First-principles data

With HSE06+D3(BJ), we obtain for Pt3TeS5 (Cm) (remark: doubtful) a calculated direct gap E_g,dir of 0.341 eV.